Computed values

Task: estimate the r2SCAN shifted to the HSE06 gap result for MgMo2O7 (space group P21).
Answer: onset of direct absorption at 1 per μm 5.17 eV, calculated onset above band gap 0.04 eV, onset of direct absorption at 10 per μm 5.21 eV, direct absorption at 589 nm 0.00 per μm and efficiency of an ideal solar cell 0.5 μm thick by direct absorption 0.0 %

Task: estimate the r2SCAN+U shifted to the HSE06 gap result for KCo2ScF8 (space group C2/m).
Answer: onset of direct absorption at 1 per μm 5.38 eV, calculated onset above band gap 0.05 eV, onset of direct absorption at 10 per μm 7.11 eV, direct absorption at 589 nm 0.00 per μm and efficiency of an ideal solar cell 0.5 μm thick by direct absorption 0.0 %

Q: What does r2SCAN+rVV10 shifted to the HSE06 gap give for C12H8Cl2N2 (space group P21/c)?
A: The onset of direct absorption at 1 per μm is 3.00 eV, the calculated onset above band gap is 0.02 eV, the onset of direct absorption at 10 per μm is 3.04 eV, the direct absorption at 589 nm is 0.00 per μm and the efficiency of an ideal solar cell 0.5 μm thick by direct absorption is 4.5 %.

Task: estimate the r2SCAN shifted to the HSE06 gap result for LaHfTaO6 (space group P-31c).
Answer: onset of direct absorption at 1 per μm 6.14 eV, calculated onset above band gap 0.12 eV, onset of direct absorption at 10 per μm 6.35 eV, direct absorption at 589 nm 0.00 per μm and efficiency of an ideal solar cell 0.5 μm thick by direct absorption 0.0 %

Q: What does r2SCAN shifted to the HSE06 gap give for Na2Zn3F8 (space group C2/m)?
A: The onset of direct absorption at 1 per μm is 7.55 eV, the calculated onset above band gap is 0.82 eV, the onset of direct absorption at 10 per μm is 8.47 eV, the direct absorption at 589 nm is 0.00 per μm and the efficiency of an ideal solar cell 0.5 μm thick by direct absorption is 0.0 %.

Q: What does r2SCAN shifted to the HSE06 gap give for KNaPtF6 (space group P312)?
A: The onset of direct absorption at 1 per μm is 5.18 eV, the calculated onset above band gap is 0.10 eV, the onset of direct absorption at 10 per μm is 7.69 eV, the direct absorption at 589 nm is 0.00 per μm and the efficiency of an ideal solar cell 0.5 μm thick by direct absorption is 0.0 %.

Task: estimate the r2SCAN+rVV10 shifted to the HSE06 gap result for Ag2CdI4 (space group I-42m).
Answer: onset of direct absorption at 1 per μm 2.86 eV, calculated onset above band gap 0.04 eV, onset of direct absorption at 10 per μm 3.95 eV, direct absorption at 589 nm 0.00 per μm and efficiency of an ideal solar cell 0.5 μm thick by direct absorption 6.1 %

Task: estimate the r2SCAN shifted to the HSE06 gap result for RbInZrF6 (space group P-31c).
Answer: onset of direct absorption at 1 per μm 3.27 eV, calculated onset above band gap 0.00 eV, onset of direct absorption at 10 per μm 3.46 eV, direct absorption at 589 nm 0.00 per μm and efficiency of an ideal solar cell 0.5 μm thick by direct absorption 2.4 %

Task: estimate the r2SCAN+U shifted to the HSE06 gap result for LiEuNiF6 (space group P-31c).
Answer: onset of direct absorption at 1 per μm 3.41 eV, calculated onset above band gap 0.02 eV, onset of direct absorption at 10 per μm 3.73 eV, direct absorption at 589 nm 0.00 per μm and efficiency of an ideal solar cell 0.5 μm thick by direct absorption 1.3 %

Q: What does r2SCAN shifted to the HSE06 gap give for LaAlTeO6 (space group P-31c)?
A: The onset of direct absorption at 1 per μm is 6.01 eV, the calculated onset above band gap is 0.38 eV, the onset of direct absorption at 10 per μm is 6.26 eV, the direct absorption at 589 nm is 0.00 per μm and the efficiency of an ideal solar cell 0.5 μm thick by direct absorption is 0.0 %.

Q: What does r2SCAN+rVV10 shifted to the HSE06 gap give for GeN4H10F6 (space group P21/c)?
A: The onset of direct absorption at 1 per μm is 7.90 eV, the calculated onset above band gap is 0.91 eV, the onset of direct absorption at 10 per μm is 9.30 eV, the direct absorption at 589 nm is 0.00 per μm and the efficiency of an ideal solar cell 0.5 μm thick by direct absorption is 0.0 %.

Q: What does r2SCAN+U shifted to the HSE06 gap give for Cs2Cu3NiF10 (space group P-1)?
A: The onset of direct absorption at 1 per μm is 4.38 eV, the calculated onset above band gap is 0.12 eV, the onset of direct absorption at 10 per μm is 4.57 eV, the direct absorption at 589 nm is 0.00 per μm and the efficiency of an ideal solar cell 0.5 μm thick by direct absorption is 0.0 %.

Q: What does r2SCAN+U shifted to the HSE06 gap give for MnTa2O6 (space group Pbcn)?
A: The onset of direct absorption at 1 per μm is 4.19 eV, the calculated onset above band gap is 0.04 eV, the onset of direct absorption at 10 per μm is 4.39 eV, the direct absorption at 589 nm is 0.00 per μm and the efficiency of an ideal solar cell 0.5 μm thick by direct absorption is 0.0 %.

Task: estimate the r2SCAN+rVV10 shifted to the HSE06 gap result for P4N4Br8 (space group P42/n).
Answer: onset of direct absorption at 1 per μm 4.74 eV, calculated onset above band gap 0.35 eV, onset of direct absorption at 10 per μm 5.28 eV, direct absorption at 589 nm 0.00 per μm and efficiency of an ideal solar cell 0.5 μm thick by direct absorption 0.0 %

Task: estimate the r2SCAN+rVV10 shifted to the HSE06 gap result for CuPuH2Cl8 (space group P-1).
Answer: onset of direct absorption at 1 per μm 2.87 eV, calculated onset above band gap 0.14 eV, onset of direct absorption at 10 per μm 3.47 eV, direct absorption at 589 nm 0.00 per μm and efficiency of an ideal solar cell 0.5 μm thick by direct absorption 6.0 %

Task: estimate the r2SCAN+rVV10 shifted to the HSE06 gap result for C8H4Cu3N7 (space group C2/c).
Answer: onset of direct absorption at 1 per μm 3.10 eV, calculated onset above band gap 0.03 eV, onset of direct absorption at 10 per μm 3.97 eV, direct absorption at 589 nm 0.00 per μm and efficiency of an ideal solar cell 0.5 μm thick by direct absorption 3.3 %

Task: estimate the r2SCAN+rVV10 shifted to the HSE06 gap result for ZnBrF (space group P21/c).
Answer: onset of direct absorption at 1 per μm 5.24 eV, calculated onset above band gap 0.17 eV, onset of direct absorption at 10 per μm 5.83 eV, direct absorption at 589 nm 0.00 per μm and efficiency of an ideal solar cell 0.5 μm thick by direct absorption 0.0 %

Task: estimate the r2SCAN shifted to the HSE06 gap result for BaPbTeO6 (space group P312).
Answer: onset of direct absorption at 1 per μm 4.06 eV, calculated onset above band gap 0.69 eV, onset of direct absorption at 10 per μm 4.39 eV, direct absorption at 589 nm 0.00 per μm and efficiency of an ideal solar cell 0.5 μm thick by direct absorption 0.3 %

Task: estimate the r2SCAN shifted to the HSE06 gap result for BiMgTi(PO4)3 (space group R3c).
Answer: onset of direct absorption at 1 per μm 3.14 eV, calculated onset above band gap 0.06 eV, onset of direct absorption at 10 per μm 3.91 eV, direct absorption at 589 nm 0.00 per μm and efficiency of an ideal solar cell 0.5 μm thick by direct absorption 2.9 %

Q: What does r2SCAN+rVV10 shifted to the HSE06 gap give for CsTmZnSe3 (space group Cmcm) (remark: 4f levels left out)?
A: The onset of direct absorption at 1 per μm is 3.22 eV, the calculated onset above band gap is 0.15 eV, the onset of direct absorption at 10 per μm is 3.84 eV, the direct absorption at 589 nm is 0.00 per μm and the efficiency of an ideal solar cell 0.5 μm thick by direct absorption is 2.4 %.

Q: What does r2SCAN+rVV10 shifted to the HSE06 gap give for C6H4ClN3O4 (space group P21)?
A: The onset of direct absorption at 1 per μm is 3.05 eV, the calculated onset above band gap is 0.07 eV, the onset of direct absorption at 10 per μm is 3.06 eV, the direct absorption at 589 nm is 0.00 per μm and the efficiency of an ideal solar cell 0.5 μm thick by direct absorption is 3.7 %.

Task: estimate the r2SCAN+rVV10 shifted to the HSE06 gap result for Rb2BaZn2S4 (space group C2/m).
Answer: onset of direct absorption at 1 per μm 3.33 eV, calculated onset above band gap 0.28 eV, onset of direct absorption at 10 per μm 4.25 eV, direct absorption at 589 nm 0.00 per μm and efficiency of an ideal solar cell 0.5 μm thick by direct absorption 2.2 %

Q: What does r2SCAN shifted to the HSE06 gap give for Cs2PbF6 (space group P-3m1)?
A: The onset of direct absorption at 1 per μm is 5.82 eV, the calculated onset above band gap is 0.02 eV, the onset of direct absorption at 10 per μm is 6.10 eV, the direct absorption at 589 nm is 0.00 per μm and the efficiency of an ideal solar cell 0.5 μm thick by direct absorption is 0.0 %.

Task: estimate the r2SCAN+rVV10 shifted to the HSE06 gap result for Tl2SbF5 (space group Cmcm).
Answer: onset of direct absorption at 1 per μm 4.60 eV, calculated onset above band gap 0.18 eV, onset of direct absorption at 10 per μm 4.84 eV, direct absorption at 589 nm 0.00 per μm and efficiency of an ideal solar cell 0.5 μm thick by direct absorption 0.0 %